When the reaction O-H* + Hf(NEtMe)4 → O-Hf(NEtMe)3* + HNEtMe (Hf(NEtMe)4 = tetrakis(ethylmethylamido)hafnium) at a full inhibitor layer of bis(dimethylamino)dimethylsilane (bound by SiMe2(NMe2)2 + H* → SiC4H12N* + C2H7N; 2.1 per nm²) on a-SiO2 slab with 4.1 surface OH per nm² (lateral cell area 1.45 nm², under 10 Pa of gas) is calculated with transition-state theory on optB88-vdW//r2SCAN+rVV10 (remark: not checked against measurements; from a constrained structure, not a true saddle; one patch of a glass that a learned potential made; the slab has a lower form; with estimated vibrations), the log₁₀ of the net reaction rate per surface site (s⁻¹) at 150 °C, side reactions ignored is -4.3, the log₁₀ of the net reaction rate per surface site (s⁻¹) at 250 °C, side reactions ignored is -5.0 and the log₁₀ of the net reaction rate per surface site (s⁻¹) at 350 °C, side reactions ignored is -5.5.

We ran PBE0-D3(BJ) on gaseous Ir(C5Me5)(chd) (chd: 1,3-cyclohexadiene) and found that its dipole moment of the molecule, μ is 2.01 D, its highest occupied molecular orbital (HOMO) energy is -5.27 eV, its theoretical ΔE_HOMO-LUMO is 4.97 eV, its zero-point correction is 913.8 kJ/mol, its S⦵(298 K) is 567 J/(mol K) and its strongest infrared absorption peak, harmonic wavenumber is 3027 cm-1.

We ran rev-vdW-DF2//r2SCAN+rVV10 on the reaction Zn(Me2amd)* + F* + H(Me2amd)(g) → Zn(Me2amd)2* + HF(g) (Me2amd = N,N'-dimethylacetamidinate) at a top Zn atom (originally bonded to 5 F) on (110)-oriented ZnF2 surface (1.65 nm² supercell) (remark: not checked against measurements; a state may be metastable) and found that its reaction energy of the ligand's uptake is 0.16 eV.

We ran r2SCAN ΔSCF on r2SCAN+rVV10 geometries on a Cl atom (bonded to Ti of the surface) of adsorbed atomic Cl on O-terminated TiN(111) (1 ML of O on the sites of the next N layer, with H on one third of the O atoms) (areal coverage of 1.08 per square nanometer) (remark: not checked against measurements; an idealized termination; a bond of the surface opens; the hole is probably overscreened in this small cell) and found that its ΔBE(Cl 2p3/2) vs. Cl bonded to H in HCl(g) (adsorbate-free surface work function Φ added) is -4.58 eV and its final-state effect on the Cl 2p3/2 core-electron binding energy shift from Cl bonded to H in gaseous HCl, with energy scales aligned by adding the adsorbate-free surface's work function is -3.60 eV.

We ran r2SCAN with semicore states on an O atom (bonded to 1 In and 2 Ga at 1.81 to 2.08 Å) in a-InGaZnO (In:Ga:Zn = 2:1:2) (melt-quench model no. 3, without defects) (remark: such values missed their lab check; a learned potential made the glass) and found that its C_Q(¹⁷O) is 5.22 MHz.

We ran rev-vdW-DF2 on the reaction Ru(dmpd)2(g) + 3/2 (CH3)3CNH2(g) → Ru(s) + 37/4 C2H4(g) + 3/2 HCN(g) (dmpd: 2,4-dimethylpentadienyl) (remark: this method missed its lab check, putting depositions too far uphill) and found that its electronic reaction energy ΔEr is 8.66 eV, its Gibbs reaction energy at 200 °C, all gases at 1 bar each is 1.25 eV, its Gibbs reaction energy at 300 °C, all gases at 1 bar each is -0.12 eV and its Gibbs reaction energy at 400 °C, all gases at 1 bar each is -1.48 eV.

When Sb on Mo's site in 2H-MoS2 (space group P63/mmc) (in the growth that favours it most, with chemical potentials relative to the elements of -0.79 eV for Sb and -2.97 eV for Mo) is calculated with r2SCAN+rVV10 with HSE06 band edges (remark: not converged with the cell's size; not checked against measurements), the defect formation energy of the +1 charge state for EF at the valence band edge is 3.66 eV.

When the aqueous oxidation of the Si-Si bond of Si(OH)3-SiH3 (a cluster model of silicon) by H2O2 with H3O⁺ (multi-step oxidation pathway, 3 extra explicit waters, 1 mol L⁻¹ pre-associated etchant) is calculated with B3LYP-D4/C-PCM (remark: this method missed its lab check), the Gibbs free energy increase at 25 °C between the two points that define the ωB97M-V barrier is 85.3 kJ/mol.

When the reaction Pt(MeCp)(CH3)3* + O* → Pt(MeCp)(CH2)(CH3)2* + OH* on Pt(111) is calculated with harmonic transition-state theory on RPBE//rev-vdW-DF2, the lg(kf/s⁻¹) at 200 °C, site-normalised, unit coverages is 2.0, the lg(kf/s⁻¹) at 300 °C, site-normalised, unit coverages is 3.9, the lg(kf/s⁻¹) at 400 °C, site-normalised, unit coverages is 5.2 and the log10 of the reverse reaction rate per site in s⁻¹ at unit coverages and 300 °C is 0.4.

We ran optB88-vdW//rev-vdW-DF2 on the reaction Ni(iPr-dad)* → Ni* + iPr-dad* on Ni/Si-terminated NiSi(111) (iPr-dad: 1,4-diisopropyl-1,4-diazabutadiene) (remark: this method puts whole depositions too far uphill; the surface itself rearranges) and found that its reaction energy with each species adsorbed separately is -0.47 eV.

We ran r2SCAN ΔSCF on HSE06 geometries on an O atom (bonded to 1 Si at 1.61 Å, 1 Zn at 1.96 Å and 1 In at 2.31 Å; 0.1 Å into the amorphous SiO2 from the interface) in a stack of a-SiO2/a-InGaZnO4 stack (model 2) (remark: atoms' shifts narrowly missed their lab check; one small model of the interface; includes this model's interface dipole) and found that its O 1s core-electron binding energy shift (ΔCEBE), with the a-InGaZnO4 interior average set to zero is 0.34 eV.

When Mo(PF3)2* on the Mo/N-terminated β-Mo2N(001) surface is calculated with optB88-vdW//rev-vdW-DF2 (remark: the same calculation in rev-vdW-DF2 missed its lab check; some starts fell apart, so it may be short-lived), the ΔEf [Mo(s), HF(g), PH3(g), H2(g) reference] is -4.82 eV.